DFT results

Ir(111) slab with a p(2×2) array of O adatoms in threefold fcc positions (¼ monolayer), Cl atom (bonded to Ir of the surface) of adsorbed atomic Cl, θ = 0.98 nm⁻² by RPBE ΔSCF on r2SCAN+rVV10 geometries → Cl 2p3/2 core-electron binding energy (CEBE) from EF on a scale anchored to one measured line 196.98 eV
bare anatase TiO2(101), Cl atom (bonded to Ti of the surface) of the adsorbed product of the step HfCl4 → HfCl3* + Cl*, coverage 0.86 per nm² by HSE06 ΔSCF on r2SCAN+rVV10 geometries (remark: its lab check passed, but had no case like this; the product may have lower forms) → Cl 2p3/2 BE (vs. E_vac of the adsorbate-free surface, one-point calibration to experiment) 203.19 eV
β-Si3N4(0001) slab terminated by 6.0 OH and 6.0 NH per square nanometer of surface, Cl atom (in Cl3Hf; bonded to Hf; one of 3 alike) of the adsorbed product of the step O-H* + HfCl4 → O-HfCl3* + HCl, θ = 0.67 nm⁻² by PBEsol ΔSCF on r2SCAN+rVV10 geometries (remark: its lab check passed, but had no case like this; the surface is metastable, as it has a lower form; the product may have lower forms) → Cl 2p3/2 BE (vs. E_vac of the adsorbate-free surface, one-point calibration to experiment) 205.44 eV
Mo(110)-(2×1)-O (θ = 1/2, 3-fold hollow sites), Cl atom (in Cl3Ti; bonded to Ti, and to Mo of the surface) of the adsorbed product of the step TiCl4 → TiCl3* + Cl*, θ = 0.89 nm⁻² by PBEsol ΔSCF on r2SCAN+rVV10 geometries (remark: its lab check passed, but had no case like this; the product may have lower forms) → Cl 2p3/2 core-electron binding energy (CEBE) from EF on a scale anchored to one measured line 198.83 eV